Simulation summary

1. RuNi3Si8 (P4/mmm): DFT-LDA formation energy per atom -0.4 eV per atom
2. orthorhombic TiSnSr2O6 (Amm2): r2SCAN meta-GGA (remark: doubtful: it includes the strain energy of another functional's geometry) formation energy per atom -3.0 eV per atom
3. orthorhombic HFeSe2 (Pnnm): PW91 (remark: doubtful: it includes the strain energy of another functional's geometry) formation energy per atom -0.1 eV per atom
4. monoclinic SnNa4O3 (Cc): WC (remark: doubtful: it includes the strain energy of another functional's geometry) formation energy per atom -1.4 eV per atom
5. orthorhombic ZrWSe4 (Pmn2_1): PET-OMat-S (machine-learned potential) (remark: doubtful: it includes the strain energy of another functional's geometry) formation energy per atom -0.7 eV per atom
6. hexagonal LaH2Cl (P6/mmm): DFT (PBEsol) formation energy per atom -1.2 eV per atom
7. monoclinic TaHfSi8C10 (Cm): PET-OMat-S (machine-learned potential) formation energy per atom -0.1 eV per atom
8. tetragonal BiPrSe2Cl2 (P4mm): SevenNet-0+D3(BJ) (machine-learned potential) formation energy per atom -1.5 eV per atom
9. monoclinic Ga8P3As5 (P2): DFT (PBEsol) formation energy per atom -0.3 eV per atom
10. tetragonal MoTaC2 (P4/mmm): PET-MAD-S 1.6 (machine-learned potential) formation energy per atom -0.3 eV per atom
11. trigonal Sn3SiC2 (P3m1): PET-OMat-S (machine-learned potential) (remark: doubtful: it includes the strain energy of another functional's geometry) formation energy per atom 0.5 eV per atom
12. trigonal Ga7InS8 (P3m1): DFT-LDA (remark: doubtful: it includes the strain energy of another functional's geometry) formation energy per atom -0.7 eV per atom